Simulation summary

## MgO in Fm-3m, Os on Mg's site, charge -1, spin 1/2, about D4h symmetry
r²SCAN on HSE06 geometries results
total magnesium spin population: 0.06 electrons
total oxygen spin population: 0.26 electrons
total osmium spin population: 0.68 electrons